When Na2PbTeO6 (space group R-3) is calculated with r2SCAN, the energy of formation is -1.36 eV/atom. When NbTeSe (space group P3m1) is calculated with vdW-DF3-opt2, the energy of formation is -0.63 eV/atom. We ran r2SCAN on rhombohedral Na2Ca2I3Br3 (space group R3, #146) and found that its energy of formation is -1.88 eV/atom. We ran PBE0 on monoclinic Al2VO4(PO4) (space group C2, #5) and found that its energy of formation is -2.77 eV/atom. We ran r2SCAN on tetragonal ZrF4 (space group I-42m, #121) and found that its energy of formation is -3.99 eV/atom. When ZrF4 (C2/c) is measured, the formation enthalpy is -445 kcal/mol (single crystal, 298 K). We ran r2SCAN on rhombohedral YZn2Al6P8 (space group R-3m, #166) and found that its energy of formation is -0.71 eV/atom. When monoclinic Na3BP2 (space group P2_1/c, #14) is calculated with r²SCAN+rVV10, the energy of formation is -0.45 eV/atom. We ran PBEsol on hexagonal TiMoNi6 (space group P-6m2, #187) and found that its energy of formation is -0.29 eV/atom. We ran r2SCAN on orthorhombic ScCuAu (space group Cmcm, #63) and found that its energy of formation is -0.56 eV/atom. We ran r2SCAN on tetragonal Ti3Mo2Zn (space group P4/mmm, #123) and found that its energy of formation is -0.14 eV/atom. We ran r2SCAN on cubic Li3WAl4 (space group Im-3m, #229) and found that its energy of formation is -0.13 eV/atom. We ran r²SCAN+rVV10 on Cs4RbAu2Cl3 (space group P2/m) and found that its energy of formation is -1.50 eV/atom. We ran r2SCAN on orthorhombic TiRhP (space group Pnma, #62) and found that its energy of formation is -1.25 eV/atom. We ran r2SCAN on cubic BeAlB (space group F-43m, #216) and found that its energy of formation is -0.09 eV/atom. We ran r²SCAN+rVV10 on rhombohedral HgPdCl6 (space group R-3c, #167) and found that its energy of formation is -0.61 eV/atom. We ran r²SCAN+rVV10 on tetragonal LaHTe (space group P4/nmm, #129) and found that its energy of formation is -1.43 eV/atom.